Simulation summary

Formula & Space group & Case & Functional & Remark & Result \\
\hline
m-HfO2(-111) fluorinated to 18.3 F per nm² & - & ligand transfer F* + TiCl4 → Cl* + TiFCl3, which hands Cl to a top Hf atom (originally bonded to 5 F and 3 O; already with 2 Cl in place of as many F; already 2.8 Å from its original site), simulation cell with a 1.31 nm² cross-section parallel to the surface & transition-state theory on ωB97M-V//r²SCAN+rVV10 & r2SCAN+rVV10 missed its lab check on barriers; a higher saddle may lie on the way; a lower path may exist; the barrier may be largely the molecule's release from another site; the starting surface has a lower form; the surface is metastable, as it has a lower form & base-10 logarithm of the forward rate per unoccupied site in s⁻¹, from the gas at 1 Torr, 250 °C -4.0; base-10 logarithm of the forward rate per unoccupied site in s⁻¹, from the gas at 1 Torr, 350 °C -3.4 \\
w-AlN & - & Al vacancy neighboring a Mg-on-Al substitution, charge -1, spin 3/2, about Cs symmetry, nucleus: Al with 4 N at 1.86 to 1.89 Å, 5.01 Å from the atom with the most spin, mean of 2 alike & r²SCAN on HSE06 geometries & the isotropic part lacks core polarization & ²⁷Al isotropic hyperfine coupling constant -9.21 MHz; ²⁷Al dipolar hyperfine coupling b (A∥ = a_iso + 2b) 0.29 MHz \\
Ti2N & P42/mnm & Nb diffusion via vacancies, substitutional on the Ti site, paired with V_Ti & PBEsol on r²SCAN geometries & not checked against measurements; activation energies built on it missed their lab check & activation energy for migration in three dimensions 2.84 eV; highest saddle-point energy for solute jumps, relative to the most stable solute–vacancy pair 2.84 eV \\
zircon-type ZrSiO4 & - & O vacancy neighboring a N-on-O substitution, charge 0, spin 1/2, about Cs symmetry, nucleus: Si with 2 O at 1.63 Å and 1 N at 1.64 Å, with the most spin & DFT-HSE06 & this charge is never the stable one; the isotropic part lacks core polarization & ²⁹Si principal hyperfine coupling constant (smallest in magnitude) -230 MHz; ²⁹Si principal hyperfine coupling constant (intermediate in magnitude) -231 MHz; largest-magnitude principal value of the ²⁹Si hyperfine tensor -337 MHz \\
TaF5 adsorbed on the Si-terminated TaSi2(10-12) surface precovered with 11.8 Si atoms/nm² & - & 1.53 nm² of surface per periodic cell & rev-vdW-DF2 & this method missed its lab check on clean surfaces & Ead (negative = bound) -0.81 eV; E_ads − E_ads(clean surface), positive if weaker -0.09 eV \\
trivalent Si center back-bonded to two N atoms and one O atom near the Si(001)/Si4O5N2 interface & - & 1.9 Å into the amorphous Si4O5N2 from interface 1, total charge 0, reaction: Si-F + H2O → Si-OH + HF & DFT-HSE06 & one path at one site in one model; not checked against measurements & initial-state energy EIS referenced to the isolated neutral passivated dangling bond and H2O(g) -0.28 eV; transition-state energy ETS referenced to the isolated neutral passivated dangling bond and H2O(g) 1.73 eV; energy of the final configuration relative to an isolated uncharged passivated centre and one H2O molecule in vacuum 0.01 eV \\
Ru & P63/mmc & defect pair of silicon and off-center fluorine, each replacing one ruthenium atom,, 96-site supercell, pair separation 2.91 Å, lattice-site separation 2.71 Å, 1 common host neighbor, F coordinated by 3 Ru & RPBE on rescaled r²SCAN geometries & the same calculation in r2SCAN missed its lab check on indium's pairs in Cu and Ag; may include binding to the vacancy beside F; the interaction reaches far, so further shells and periodic images may matter & binding energy of the complex (positive if association is favoured) 0.307 eV \\
clean Ir(111) surface & - & band of the symmetric N-C stretch of CH3 bonded to N (4 modes per cell) at the reacting site after the step Ti(NMe2)4 → Ti(NMe2)3* + NMe2*, cell covering 1.0 square nanometres & r²SCAN+rVV10 & not checked against measurements; the product may have lower forms & IR intensity per cell with the field normal to the surface 51 km/mol \\
FeF3(01-12) at its fivefold site & - & reaction Fe* + 3 F* + 3 Hacac(g) → Fe vacancy + Fe(acac)3(g) + 3 HF(g) at a top Fe atom (originally bonded to 5 F), simulation cell with a 1.33 nm² cross-section parallel to the surface & rev-vdW-DF2//r²SCAN+rVV10 & r2SCAN+rVV10 missed its lab check on which materials etch; another spin state is close in energy & energy of the overall reaction per atom removed 3.00 eV \\
Si3Ge:As (P-4m2, [As] = 1.9×10²⁰ cm⁻³, 0.521% of Si sites) & - & chemically ordered alloy, neutral supercell dopants, site coordinated by 2 Si + 2 Ge, host r2SCAN lattice constants, mm2 site symmetry, SOC neglected & TASK on r²SCAN geometries & the same calculation in HSE06 missed its lab check; another form is close in energy, and other methods may prefer it; the sampled k-points may miss some valleys & optical mass of the pristine host at the same free-electron density with compensating jellium 0.445 m0; unscreened plasma frequency of the undoped host with the same number of electrons in a jellium background 0.764 eV \\
(Mg, Ge)-codoped w-GaN with Mg on 16.7% and Ge on 16.7% of cation sites & - & zero stress, single Ga32Mg8Ge8N48 SQS, lowest-energy unconstrained switching path found, 48 f.u. reversed & r²SCAN+rVV10 & - & average volume per cation in the transition-state structure 23.44 Å³; c/a ratio at the saddle point 1.633; calculated band gap (at the transition state) 1.63 eV \\
β-Si3N4(0001), surface coverage 6.0 NH2 nm⁻² and 6.0 NH nm⁻² & - & reaction N-H* + Mn(EtCp)2 → N-Mn(EtCp)* + EtCpH (first ligand exchange), cell cross-section 1.50 nm² parallel to the surface & transition-state theory on HSE06-D3(BJ)//r²SCAN+rVV10 & r2SCAN+rVV10 missed its lab check on barriers; a higher saddle may lie on the way; a spin crossing wasn't calculated & log10(k/s⁻¹) from the adsorbed state at 100 °C 4.2; log10(k/s⁻¹) from the adsorbed state at 200 °C 6.2; log10(k/s⁻¹) from the adsorbed state at 300 °C 7.5; log10(k/s⁻¹) from the adsorbed state at 400 °C 8.4 \\
bilayer of GaSe-type Ga2SSe (Se-Ga-Ga-S from the bottom) on GaSe in AbbA BaaB stacking & - & anion positions in capital letters, lowest plane first, strained to remove the lattice mismatch & rev-vdW-DF2 with spin-orbit coupling & not checked against measurements & calculated band gap 1.47 eV \\
OH-terminated α-cristobalite SiO2(101) with 4.9 single Si-OH groups per nm² & - & band of the Si-O stretch of OH bonded to Si (mixed with the bend of OH bonded to Si; motion of the slab's own bonds; the 2nd highest in wavenumber of 3 such; 3 modes per cell) at the reacting site after the step O-H* + SiPh(OMe)3 → O-SiPh(OMe)2* + MeOH, cell covering 1.6 square nanometres & r²SCAN+rVV10 & such values missed their lab check in r2SCAN+rVV10; the product may have lower forms & intensity-weighted mean harmonic frequency 959 cm-1; harmonic frequency with H replaced by D 926 cm-1 \\
amorphous In-Zn oxide (In:Zn = 1:5) & - & O atom (neighbours Zn at 1.90 Å (which has 4 O), Zn at 2.02 Å (3 O), In at 2.10 Å (6 O), In at 2.37 Å (4 O); 3.08 Å from the defect) at an O vacancy holding one H (charge -1; as H on metal; the missing O was bonded to 4 Zn; nearest metals Zn at 1.9 Å, Zn at 1.9 Å, Zn at 2.0 Å, Zn at 2.5 Å and In at 3.0 Å) & LAK ΔSCF on r²SCAN geometries & not checked against measurements; a learned potential made the glass; it may ionize in a larger cell; metals trap two of the electrons, and in HSE06 such forms are almost never as stable as charge +1; without the cell's charged background, about 0.2 eV higher per unit of positive charge & ΔEB(O 1s) with respect to the pristine-film O average -0.77 eV \\
additional manganese atom in the amorphous InGaZnO4 matrix & - & charge: +3, configurational average over supercells & HSE06 on r²SCAN geometries & not checked against measurements; a learned potential made the glass; a lower path may be missing & migration energy barrier to a distance of 10 Å, referenced to the lowest site 3.06 eV \\
clean alpha-Al2O3 (1-102) & - & etch step *Al + *OH + HCl(g) → *Al-Cl + H2O(g) (HCl turning OH into H2O; once the site has reacted with 1 HCl), computational cell spanning 1.22 nm² in the surface plane & HSE06-D3(BJ)//r²SCAN+rVV10 & not checked against measurements; a higher saddle may lie on the way; includes a rearrangement after desorption; the saddle covers only a later part of the step & overall energy barrier (largest increase from any state to a subsequent one, including desorption) 1.42 eV \\
amorphous In-Ga-Zn-O (In:Ga:Zn = 3:1:1) & - & O atom (neighbours In at 2.04 Å (which has 5 O), In at 2.08 Å (6 O), In at 2.10 Å (4 O); 2.67 Å from the defect) at an O vacancy holding one H (charge -1; as H on metal; the missing O was bonded to 2 In and 2 Zn; nearest metals Zn at 1.7 Å, In at 1.9 Å, Zn at 2.2 Å, In at 2.4 Å and Zn at 3.3 Å) & LAK ΔSCF on r²SCAN geometries & not checked against measurements; a learned potential made the glass; it may ionize in a larger cell; metals trap two of the electrons, and in HSE06 such forms are almost never as stable as charge +1; without the cell's charged background, about 0.2 eV higher per unit of positive charge & ΔEB(O 1s) with respect to the pristine-film O average -0.57 eV \\
Bi4 cluster adsorbed on clean ZrN(100) & - & most stable three-dimensional or standing geometry & r²SCAN+rVV10 & the program warned about an electronic state & shortest intracluster Bi–Bi distance 3.00 Å; shortest distance to a surface N atom 2.84 Å; Q_Bader of the cluster -1.62 e; ms of the cluster (Hirshfeld, net) 0.0 Bohr magnetons; energy to detach the cluster from the support with its shape held frozen (positive if bound) 5.88 eV \\
hydrogen transfer from adsorbed SiHBr3 to the Si-terminated HfSi(210) surface (b < c < a setting) to form adsorbed SiBr3 & - & - & harmonic transition-state theory on r²SCAN+rVV10//rev-vdW-DF2 & the same calculation in rev-vdW-DF2 missed its lab check on barriers; it probably has a faster way to split & log10 of the forward rate coefficient in s⁻¹ at 200 °C 12.4; log10 of the forward rate coefficient in s⁻¹ at 300 °C 12.4; log10 of the forward rate coefficient in s⁻¹ at 400 °C 12.4; base-10 logarithm of the per-site reverse rate constant in s⁻¹ at 300 °C and unit coverages 9.0; log10 of the reaction probability per gas-surface collision at 300 °C 0.0 \\
short-circuited TiN(111)/Hf0.5Zr0.5O2(001)/TiN(111) capacitor with a polar Pca2_1 film and Ti-terminated electrodes & - & 8 cation planes thick, ordered alloy, rock-salt TiN strained to fit the film, single domain, polarization counted from cubic fluorite, with Al in place of all the outermost cations and 1/2 O removed for each outermost cation at its top interface, at the top electrode & RPBE on r²SCAN+rVV10 geometries & the same calculation in r2SCAN+rVV10 missed its lab check; an interface reacted; includes any change in the interface's bonding & change in electron Schottky barrier height on polarization reversal (P away from minus toward the electrode) 0.89 eV \\
Mo(NH3)P(PF3)2* dissociation to Mo(NH3)(PF3)2* and P* on the Mo/N termination of β-Mo2N(001) & - & - & optB88-vdW//rev-vdW-DF2 & this method puts whole depositions too far uphill & reaction energy for separately adsorbed reactants and products 0.12 eV \\
PbZrO3 & Pbam & Bi on Zr's site, with the pure elements as reservoirs & rev-vdW-DF2 with HSE06 band edges & not checked against measurements & defect formation energy at mid-gap 7.32 eV; lowest-formation-energy charge state at midgap -1 e \\
a-InGaZnO4 (cooling rate 270 K/ps) & - & O vacancy (charge +2) & DFT-r2SCAN & not checked against measurements; a learned potential made the glass; without the cell's charged background, about 0.2 eV higher per unit of positive charge; with the core hole its sign may differ; some sites aren't minima in HSE06; some sites include a lasting rearrangement of the glass & initial-state O 1s core-level shift (CLS) in binding energy versus the same atoms in the pristine host, averaged first over O within a 4 Å radius of the defect and then over 34 defect sites 0.19 eV; initial-state O 1s binding energy shift (averaged over O atoms within 4 Å of the defect, relative to the same atoms in the defect-free structure, minimum of 34 sites) -0.13 eV; initial-state O 1s BE shift (avg. over O within 4 Å of the defect vs. same atoms without it, max. of 34 sites) 0.49 eV \\